Simulation summary

crystal  case  method  remark  300 K emission peak width (FWHM) for capture of a CBM electron by the +2 charge state [eV]
sinoite (N2OSi2)  chromium interstitial defect  DD-RSH-CAM  a lower state may be missing; this method missed its lab check on levels  0.82